InTlCu2Se4 (I-4) (superlattice, 1/1 stacking) was studied in PET-OMat-S (machine-learned potential), where its shear modulus (Hill average) equals 19.02 GPa, its Young's modulus (Hill average) equals 50.60 GPa, its highest zone-centre vibration of the computed cell equals 188.6 cm⁻¹, its Poisson's ratio (Hill average) equals 0.330, its longitudinal speed of sound in a polycrystal equals 3.510 km/s and its transverse speed of sound in a polycrystal equals 1.767 km/s.

Within PET-MAD-S 1.6 (machine-learned potential), WVB4 (Pmmm) (superlattice, 1/1 stacking) is found to have a shear modulus (Hill average) of 175.4 GPa, a Young's modulus (Hill average) of 427.3 GPa, a Poisson's ratio (Hill average) of 0.218, a longitudinal speed of sound in a polycrystal of 7.208 km/s, a transverse speed of sound in a polycrystal of 4.329 km/s and an elastic Debye temperature of 706.4 K.

TaTiCo6 (P4/nmm) (2 + 2 superlattice) was studied in EAM (force field), where its shear modulus (Hill average) equals 66.27 GPa, its Young's modulus (Hill average) equals 177.7 GPa, its Poisson's ratio (Hill average) equals 0.341, its longitudinal speed of sound in a polycrystal equals 5.320 km/s, its transverse speed of sound in a polycrystal equals 2.616 km/s and its elastic Debye temperature equals 377.0 K.

Within PET-OMat-S (machine-learned potential), BiMg2Ba2SbH2 (P21/m) (superlattice, 2/2 stacking) is found to have a shear modulus (Hill average) of 18.82 GPa, a Young's modulus (Hill average) of 45.97 GPa, a Poisson's ratio (Hill average) of 0.221, a longitudinal speed of sound in a polycrystal of 3.201 km/s, a transverse speed of sound in a polycrystal of 1.915 km/s and an elastic Debye temperature of 211.5 K.

ordered BiTa0.5Nb0.5O4 (P-1) (superlattice, 2/2 stacking) was studied in MACE-MPA-0 (machine-learned potential), where its shear modulus (Hill average) equals 44.21 GPa, its Young's modulus (Hill average) equals 114.6 GPa, its Poisson's ratio (Hill average) equals 0.297, its longitudinal speed of sound in a polycrystal equals 4.327 km/s, its transverse speed of sound in a polycrystal equals 2.327 km/s and its elastic Debye temperature equals 321.7 K.

Within PET-MAD-S 1.6 (machine-learned potential), TiMgGa (P63/mmc) is found to have a shear modulus (Hill average) of 55.45 GPa, a Young's modulus (Hill average) of 136.7 GPa, an elastic constant C11 of 159.3 GPa, an elastic constant C12 of 60.90 GPa, an elastic constant C13 of 46.13 GPa and an elastic constant C33 of 145.4 GPa.

Within EAM (force field), CoCuPtAl2 (Pmm2) (1 + 1 superlattice) (remark: doubtful: it relaxed to a cell whose proportions differ from the given one's by over 8%) is found to have a shear modulus (Hill average) of 42.26 GPa, a Young's modulus (Hill average) of 113.3 GPa, a Poisson's ratio (Hill average) of 0.341, a longitudinal speed of sound in a polycrystal of 4.422 km/s, a transverse speed of sound in a polycrystal of 2.174 km/s and an elastic Debye temperature of 303.0 K.

Within PET-MAD-S 1.6 (machine-learned potential), ordered HfV2As0.5P0.5 (C2/m) (superlattice, 2/2 stacking) is found to have a shear modulus (Hill average) of 78.63 GPa, a Young's modulus (Hill average) of 202.7 GPa, a Poisson's ratio (Hill average) of 0.289, a longitudinal speed of sound in a polycrystal of 5.409 km/s, a transverse speed of sound in a polycrystal of 2.947 km/s and an elastic Debye temperature of 394.4 K.

Within SevenNet-l3i5 (machine-learned potential), ordered Sr1.5Ca1.5Zn (Pmma) (superlattice, 2/2 stacking) is found to have a shear modulus (Hill average) of 10.93 GPa, a Young's modulus (Hill average) of 26.10 GPa, a Poisson's ratio (Hill average) of 0.194, a longitudinal speed of sound in a polycrystal of 3.238 km/s, a transverse speed of sound in a polycrystal of 1.995 km/s and an elastic Debye temperature of 193.5 K.

ordered Hg0.75Zn0.25Se0.25S0.25Te0.5 (P3m1) (superlattice, 1/1 stacking) was studied in PBEsol, where its shear modulus (Hill average) equals 15.18 GPa, its Young's modulus (Hill average) equals 41.30 GPa, its elastic constant C11 equals 68.86 GPa, its elastic constant C12 equals 40.62 GPa, its elastic constant C13 equals 33.68 GPa and its elastic constant C33 equals 89.32 GPa.

ordered RhAl0.5In0.5 (R-3m) (superlattice, 2/2 stacking) was studied in MACE-MPA-0 (machine-learned potential), where its shear modulus (Hill average) equals 60.12 GPa, its Young's modulus (Hill average) equals 160.7 GPa, its Poisson's ratio (Hill average) equals 0.337, its longitudinal speed of sound in a polycrystal equals 5.093 km/s, its transverse speed of sound in a polycrystal equals 2.527 km/s and its elastic Debye temperature equals 339.9 K.

Within SevenNet-l3i5 (machine-learned potential), Hf2ZrTiC2Si2 (Pm) (1 + 1 superlattice) is found to have a shear modulus (Hill average) of 90.85 GPa, a Young's modulus (Hill average) of 229.2 GPa, a highest zone-centre vibration of the computed cell of 583.0 cm⁻¹, a Poisson's ratio (Hill average) of 0.261, a longitudinal speed of sound in a polycrystal of 5.853 km/s and a transverse speed of sound in a polycrystal of 3.328 km/s.

Within PET-MAD-S 1.6 (machine-learned potential), Rh2AlGa (P-3m1) (3 + 3 superlattice) is found to have a shear modulus (Hill average) of 85.94 GPa, a Young's modulus (Hill average) of 222.6 GPa, a Poisson's ratio (Hill average) of 0.295, a longitudinal speed of sound in a polycrystal of 5.604 km/s, a transverse speed of sound in a polycrystal of 3.022 km/s and an elastic Debye temperature of 423.4 K.

VMn2Si (F-43m) was studied in SevenNet-0 (machine-learned potential), where its shear modulus (Hill average) equals 26.90 GPa, its Young's modulus (Hill average) equals 77.12 GPa, its elastic constant C11 equals 217.0 GPa, its elastic constant C12 equals 182.3 GPa, its elastic constant C44 equals 36.11 GPa and its Poisson's ratio (Hill average) equals 0.434.

Within PET-OMat-S (machine-learned potential), Ga4Co3Mn (P4/mmm) is found to have a shear modulus (Hill average) of 64.99 GPa, a Young's modulus (Hill average) of 170.1 GPa, an elastic constant C11 of 234.9 GPa, an elastic constant C12 of 92.04 GPa, an elastic constant C13 of 127.9 GPa and an elastic constant C33 of 170.9 GPa.

TiFe2Ga (P4/mmm) was studied in PET-OMat-S (machine-learned potential), where its shear modulus (Hill average) equals 83.43 GPa, its Young's modulus (Hill average) equals 210.8 GPa, its elastic constant C11 equals 234.2 GPa, its elastic constant C12 equals 88.89 GPa, its elastic constant C13 equals 103.7 GPa and its elastic constant C33 equals 283.3 GPa.

Within PET-OMat-S (machine-learned potential), CoLaGe2Si (I4mm) is found to have a shear modulus (Hill average) of 52.99 GPa, a Young's modulus (Hill average) of 134.5 GPa, an elastic constant C11 of 160.5 GPa, an elastic constant C12 of 69.44 GPa, an elastic constant C13 of 60.44 GPa and an elastic constant C33 of 171.7 GPa.

ZnCsP (P63/mmc) was studied in PET-OMAD-S (machine-learned potential), where its shear modulus (Hill average) equals 25.62 GPa, its Young's modulus (Hill average) equals 62.47 GPa, its elastic constant C11 equals 97.12 GPa, its elastic constant C12 equals 25.50 GPa, its elastic constant C13 equals 11.43 GPa and its elastic constant C33 equals 57.68 GPa.

AlZn2La2Ca2 (R3m) (superlattice, 4/4 stacking) was studied in PET-OMat-S (machine-learned potential), where its shear modulus (Hill average) equals 13.54 GPa, its Young's modulus (Hill average) equals 35.40 GPa, its Poisson's ratio (Hill average) equals 0.307, its longitudinal speed of sound in a polycrystal equals 3.392 km/s, its transverse speed of sound in a polycrystal equals 1.789 km/s and its elastic Debye temperature equals 194.0 K.

Within MACE-MPA-0 (machine-learned potential), Cu6PdLi (P4/nmm) (superlattice, 2/2 stacking) is found to have a shear modulus (Hill average) of 45.27 GPa, a Young's modulus (Hill average) of 119.7 GPa, a Poisson's ratio (Hill average) of 0.322, a longitudinal speed of sound in a polycrystal of 4.595 km/s, a transverse speed of sound in a polycrystal of 2.355 km/s and an elastic Debye temperature of 337.7 K.

Pd3Pt2Co2Fe (I4mm) (superlattice, 1/1 stacking) was studied in EAM (force field), where its shear modulus (Hill average) equals 64.37 GPa, its Young's modulus (Hill average) equals 175.9 GPa, its highest zone-centre vibration of the computed cell equals 251.5 cm⁻¹, its Poisson's ratio (Hill average) equals 0.367, its longitudinal speed of sound in a polycrystal equals 4.745 km/s and its transverse speed of sound in a polycrystal equals 2.177 km/s.

Within PET-OMat-S (machine-learned potential), ordered TiPdSi0.5Ge0.5 (P21/m) (superlattice, 2/2 stacking) is found to have a shear modulus (Hill average) of 69.54 GPa, a Young's modulus (Hill average) of 181.7 GPa, a highest zone-centre vibration of the computed cell of 382.5 cm⁻¹, a Poisson's ratio (Hill average) of 0.306, a longitudinal speed of sound in a polycrystal of 5.813 km/s and a transverse speed of sound in a polycrystal of 3.071 km/s.

Within MACE-MPA-0 (machine-learned potential), Li2RbTlSe2 (P4mm) is found to have a shear modulus (Hill average) of 5.67 GPa, a Young's modulus (Hill average) of 15.52 GPa, an elastic constant C11 of 39.50 GPa, an elastic constant C12 of 3.06 GPa, an elastic constant C13 of 15.75 GPa and an elastic constant C33 of 29.28 GPa.

Within MACE-MPA-0 (machine-learned potential), Ir7Ni4Co (Cmmm) is found to have a shear modulus (Hill average) of 138.4 GPa, a Young's modulus (Hill average) of 361.1 GPa, a highest zone-centre vibration of the computed cell of 212.6 cm⁻¹, a Poisson's ratio (Hill average) of 0.304, a longitudinal speed of sound in a polycrystal of 5.344 km/s and a transverse speed of sound in a polycrystal of 2.834 km/s.